Simulation summary

| Crystal | Space group | experiment | Functional | Result |
|---|---|---|---|---|
| zinc-blende GaN | - | refractive index 2.5 (zincblende, at 413 nm) | DFT-r2SCAN | strong-absorption onset (α = 10 μm⁻¹) 3.841 eV; R at 589 nm 19.00 %; refractive index at a wavelength of 589 nm 2.545; k (589 nm) 0.020; refractive index at a wavelength of 193 nm 2.871; k (193 nm) 0.913 |
| SeO2 | Pmc2_1 | SeO2 (P42/mbc): refractive index 1.76 (at 589 nm) | RS-DDH | strong-absorption onset (α = 10 μm⁻¹) 6.350 eV; R at 589 nm 10.53 %; refractive index at a wavelength of 589 nm 1.960; k (589 nm) 0.000; refractive index at a wavelength of 193 nm 3.114; k (193 nm) 0.261 |
| Al6As5N | P31m | - | DFT-HSE06 | strong-absorption onset (α = 10 μm⁻¹) 3.409 eV; R at 589 nm 26.43 %; refractive index at a wavelength of 589 nm 3.116; k (589 nm) 0.025; refractive index at a wavelength of 193 nm 1.917; k (193 nm) 2.689 |
| ZrMo2O8 (zirconium molybdenum oxide) | C2/c | - | MS0 | strong-absorption onset (α = 10 μm⁻¹) 3.665 eV; R at 589 nm 17.35 %; refractive index at a wavelength of 589 nm 2.428; k (589 nm) 0.000; refractive index at a wavelength of 193 nm 2.014; k (193 nm) 1.239 |
| PbCaZnS3 (lead calcium zinc sulfide) | Cmcm | - | DFT-r2SCAN | strong-absorption onset (α = 10 μm⁻¹) 3.181 eV; R at 589 nm 23.10 %; refractive index at a wavelength of 589 nm 2.851; k (589 nm) 0.000; refractive index at a wavelength of 193 nm 1.341; k (193 nm) 1.921 |
| AlNa2BS4 | C2 | - | DFT-PBEsol | strong-absorption onset (α = 10 μm⁻¹) 4.216 eV; R at 589 nm 17.18 %; refractive index at a wavelength of 589 nm 2.416; k (589 nm) 0.000; refractive index at a wavelength of 193 nm 2.467; k (193 nm) 2.067 |
| BaN3Br | P2_1/m | - | DFT-HSE06 | strong-absorption onset (α = 10 μm⁻¹) 5.811 eV; R at 589 nm 9.557 %; refractive index at a wavelength of 589 nm 1.895; k (589 nm) 0.000; refractive index at a wavelength of 193 nm 2.738; k (193 nm) 0.993 |
| Tl2InWO3F3 | R3 | - | DFT-HSE06 | strong-absorption onset (α = 10 μm⁻¹) 3.886 eV; R at 589 nm 11.50 %; refractive index at a wavelength of 589 nm 2.026; k (589 nm) 0.000; refractive index at a wavelength of 193 nm 2.248; k (193 nm) 0.950 |
| Fe-Ru-Al compound FeRu3Al12 | Amm2 | - | B1WC | strong-absorption onset (α = 10 μm⁻¹) 1.626 eV; R at 589 nm 44.37 %; refractive index at a wavelength of 589 nm 4.655; k (589 nm) 1.220; refractive index at a wavelength of 193 nm 1.680; k (193 nm) 2.826 |
| GaAl4As2Sb3 | Cm | - | DFT-HSE06 | strong-absorption onset (α = 10 μm⁻¹) 2.567 eV; R at 589 nm 32.27 %; refractive index at a wavelength of 589 nm 3.626; k (589 nm) 0.121; refractive index at a wavelength of 193 nm 1.139; k (193 nm) 2.577 |
| MgCa2Te2S | Immm | - | DFT-r2SCAN | strong-absorption onset (α = 10 μm⁻¹) 3.472 eV; R at 589 nm 20.34 %; refractive index at a wavelength of 589 nm 2.643; k (589 nm) 0.000; refractive index at a wavelength of 193 nm 1.721; k (193 nm) 2.217 |
| Sr2In3GaS8 | P222 | - | DFT-HSE06 | strong-absorption onset (α = 10 μm⁻¹) 4.256 eV; R at 589 nm 15.61 %; refractive index at a wavelength of 589 nm 2.307; k (589 nm) 0.000; refractive index at a wavelength of 193 nm 2.688; k (193 nm) 1.349 |
| Ga2MgGeN4 | Amm2 | - | DFT-PBEsol | strong-absorption onset (α = 10 μm⁻¹) 3.253 eV; R at 589 nm 19.17 %; refractive index at a wavelength of 589 nm 2.543; k (589 nm) 0.177; refractive index at a wavelength of 193 nm 2.737; k (193 nm) 1.429 |
| ZnSe | P42/mnm | ZnSe (F-43m): refractive index 2.4 (mean value) | B1WC | strong-absorption onset (α = 10 μm⁻¹) 3.781 eV; refractive index at a wavelength of 193 nm 2.265; k (193 nm) 1.743 |
| CsRb3RhO4 | Cm | - | DFT-r2SCAN | strong-absorption onset (α = 10 μm⁻¹) 1.965 eV; R at 589 nm 25.14 %; refractive index at a wavelength of 589 nm 2.705; k (589 nm) 0.852; refractive index at a wavelength of 193 nm 2.029; k (193 nm) 1.299 |
| Li2CdGeO4 | Pmn21 | - | DFT-PBEsol | strong-absorption onset (α = 10 μm⁻¹) 3.640 eV; R at 589 nm 11.51 %; refractive index at a wavelength of 589 nm 2.027; k (589 nm) 0.000; refractive index at a wavelength of 193 nm 1.938; k (193 nm) 0.491 |
| ordered Mg0.4Cd0.1Hg0.5S0.2Se0.8 | Pm | - | DFT-PBEsol | strong-absorption onset (α = 10 μm⁻¹) 1.877 eV; R at 589 nm 26.24 %; refractive index at a wavelength of 589 nm 2.987; k (589 nm) 0.548; refractive index at a wavelength of 193 nm 2.137; k (193 nm) 1.628 |
| LuSc3In2F14 (lutetium scandium indium fluoride) | Imm2 | - | DFT-r2SCAN | strong-absorption onset (α = 10 μm⁻¹) 4.748 eV; R at 589 nm 7.053 %; refractive index at a wavelength of 589 nm 1.723; k (589 nm) 0.000; refractive index at a wavelength of 193 nm 1.284; k (193 nm) 0.772 |
| ordered Zn0.5Cd0.5Se | Pmn2_1 | - | DFT-PBEsol | strong-absorption onset (α = 10 μm⁻¹) 2.469 eV; refractive index at a wavelength of 193 nm 2.075; k (193 nm) 2.086 |
| Na3AsS4 | Pmn2_1 | - | DFT-r2SCAN | strong-absorption onset (α = 10 μm⁻¹) 3.347 eV; R at 589 nm 12.10 %; refractive index at a wavelength of 589 nm 2.067; k (589 nm) 0.000; k (193 nm) 0.801 |
| V2Se3SH2 | Pm | - | vdW-DF2 | strong-absorption onset (α = 10 μm⁻¹) 1.600 eV; R at 589 nm 52.28 %; refractive index at a wavelength of 589 nm 5.001; k (589 nm) 2.430; refractive index at a wavelength of 193 nm 0.922; k (193 nm) 1.038 |
| VAg3S3Se | R3m | - | DFT-HSE06 | strong-absorption onset (α = 10 μm⁻¹) 2.350 eV; R at 589 nm 24.35 %; refractive index at a wavelength of 589 nm 2.946; k (589 nm) 0.081; refractive index at a wavelength of 193 nm 1.795; k (193 nm) 0.803 |
| BeCd5S3Te3 | Cm | - | DFT-HSE06 | strong-absorption onset (α = 10 μm⁻¹) 3.212 eV; R at 589 nm 21.99 %; refractive index at a wavelength of 589 nm 2.762; k (589 nm) 0.099; refractive index at a wavelength of 193 nm 2.245; k (193 nm) 1.858 |
| Ag3TeSeS2F | Cm | - | M06-HF | strong-absorption onset (α = 10 μm⁻¹) 7.668 eV; R at 589 nm 10.47 %; refractive index at a wavelength of 589 nm 1.957; k (589 nm) 0.000; refractive index at a wavelength of 193 nm 2.314; k (193 nm) 0.000 |
| Al3Ra2BaSi3H3 | R3 | - | HLE17 | strong-absorption onset (α = 10 μm⁻¹) 1.849 eV; R at 589 nm 39.52 %; refractive index at a wavelength of 589 nm 4.138; k (589 nm) 0.984; refractive index at a wavelength of 193 nm 0.918; k (193 nm) 1.665 |
| AgScSrTe2Se | Cmc2_1 | - | DFT-r2SCAN | strong-absorption onset (α = 10 μm⁻¹) 1.895 eV; R at 589 nm 34.26 %; refractive index at a wavelength of 589 nm 3.675; k (589 nm) 0.710; refractive index at a wavelength of 193 nm 1.680; k (193 nm) 1.866 |
| YCuSnS3 (yttrium copper tin sulfide) | Ama2 | - | DFT-r2SCAN | strong-absorption onset (α = 10 μm⁻¹) 2.648 eV; R at 589 nm 29.76 %; refractive index at a wavelength of 589 nm 3.400; k (589 nm) 0.046; refractive index at a wavelength of 193 nm 1.874; k (193 nm) 2.008 |
| chalcopyrite ZnSiAs2 | - | refractive index 3.19 (chalcopyrite, at 10600 nm) | DFT-r2SCAN | strong-absorption onset (α = 10 μm⁻¹) 2.356 eV; R at 589 nm 37.15 %; refractive index at a wavelength of 589 nm 4.121; k (589 nm) 0.070; refractive index at a wavelength of 193 nm 1.526; k (193 nm) 2.613 |
| CsNa2CuO2 (cesium sodium copper oxide) | Fmmm | - | MS1 | strong-absorption onset (α = 10 μm⁻¹) 3.271 eV; R at 589 nm 12.21 %; refractive index at a wavelength of 589 nm 2.074; k (589 nm) 0.000; refractive index at a wavelength of 193 nm 1.432; k (193 nm) 1.185 |
| ordered GeMgSeS0.5Te0.5 | Cm | - | B3LYP | strong-absorption onset (α = 10 μm⁻¹) 2.505 eV; R at 589 nm 35.05 %; refractive index at a wavelength of 589 nm 3.901; k (589 nm) 0.071; refractive index at a wavelength of 193 nm 1.831; k (193 nm) 2.133 |
| PtPdSi2S6 | Cm | - | DFT-HSE06 | strong-absorption onset (α = 10 μm⁻¹) 3.190 eV; R at 589 nm 21.77 %; refractive index at a wavelength of 589 nm 2.750; k (589 nm) 0.000; refractive index at a wavelength of 193 nm 2.473; k (193 nm) 1.097 |
| ordered ZnS0.25Te0.125Se0.625 | Pm | - | DFT-PBEsol | strong-absorption onset (α = 10 μm⁻¹) 2.867 eV; R at 589 nm 25.67 %; refractive index at a wavelength of 589 nm 3.041; k (589 nm) 0.189; refractive index at a wavelength of 193 nm 1.735; k (193 nm) 2.063 |